Formula	Space group	Theory	Result
NaTa2Se4	Imm2	DFT (r2SCAN)	root-mean-square band velocity at EF 3.13 10⁵ m/s; plasma frequency along the a axis 2.60 eV; b-axis plasma frequency 1.09 eV; ωp,c 2.76 eV
BaCu6P2	P4/mmm	DFT (r2SCAN)	root-mean-square band velocity at EF 6.61 10⁵ m/s; plasma frequency along the a axis 4.78 eV; b-axis plasma frequency 4.78 eV; ωp,c 3.75 eV
MnP-type IrSi	Pnma	DFT (r2SCAN)	root-mean-square band velocity at EF 4.96 10⁵ m/s; plasma frequency along the a axis 1.84 eV; b-axis plasma frequency 5.66 eV; ωp,c 2.95 eV
ZrTi3N4	Cmmm	DFT (r2SCAN)	root-mean-square band velocity at EF 6.94 10⁵ m/s; plasma frequency along the a axis 7.14 eV; b-axis plasma frequency 7.14 eV; ωp,c 7.01 eV
ZrRh2Au	Fm-3m	DFT (r2SCAN)	root-mean-square band velocity at EF 3.18 10⁵ m/s; plasma frequency along the a axis 4.20 eV; b-axis plasma frequency 4.20 eV; ωp,c 4.20 eV
SrSi2	P6/mmm	DFT (r2SCAN)	root-mean-square band velocity at EF 7.38 10⁵ m/s; plasma frequency along the a axis 6.89 eV; b-axis plasma frequency 6.89 eV; ωp,c 3.30 eV
TiTe3	P21/m	DFT (r2SCAN)	root-mean-square band velocity at EF 6.79 10⁵ m/s; plasma frequency along the a axis 6.07 eV; b-axis plasma frequency 2.80 eV; ωp,c 1.28 eV; average in-plane plasma frequency (r2SCAN) 4.72 eV
V5Ge3	I4/mcm	DFT (r2SCAN)	root-mean-square band velocity at EF 1.73 10⁵ m/s; plasma frequency along the a axis 1.22 eV; b-axis plasma frequency 1.22 eV; ωp,c 0.93 eV
PbTa3S6	P6_3/mcm	DFT (r2SCAN)	root-mean-square band velocity at EF 4.08 10⁵ m/s; plasma frequency along the a axis 2.76 eV; b-axis plasma frequency 2.76 eV; ωp,c 0.60 eV
shandite-type Rh3Tl2S2	-	DFT (r2SCAN)	root-mean-square band velocity at EF 3.24 10⁵ m/s; plasma frequency along the a axis 2.87 eV; b-axis plasma frequency 2.87 eV; ωp,c 3.12 eV
Y4GeS3	R-3m	DFT (r2SCAN)	root-mean-square band velocity at EF 6.21 10⁵ m/s; plasma frequency along the a axis 3.89 eV; b-axis plasma frequency 3.89 eV; ωp,c 2.74 eV
Zr4CN	C2/m	DFT (r2SCAN)	root-mean-square band velocity at EF 3.96 10⁵ m/s; plasma frequency along the a axis 4.04 eV; b-axis plasma frequency 4.40 eV; ωp,c 4.01 eV
Zr4Pd2N	Fd-3m	DFT (r2SCAN)	root-mean-square band velocity at EF 2.09 10⁵ m/s; plasma frequency along the a axis 2.04 eV; b-axis plasma frequency 2.04 eV; ωp,c 2.04 eV
orthorhombic PtSi	Pnma	DFT (r2SCAN)	root-mean-square band velocity at EF 7.83 10⁵ m/s; plasma frequency along the a axis 5.00 eV; b-axis plasma frequency 4.94 eV; ωp,c 4.59 eV
MgTaN2	I4_1/amd	DFT (r2SCAN)	root-mean-square band velocity at EF 7.67 10⁵ m/s; plasma frequency along the a axis 6.47 eV; b-axis plasma frequency 6.47 eV; ωp,c 2.83 eV
AcPt2In4	Pnma	DFT (r2SCAN)	root-mean-square band velocity at EF 6.25 10⁵ m/s; plasma frequency along the a axis 2.46 eV; b-axis plasma frequency 5.51 eV; ωp,c 3.12 eV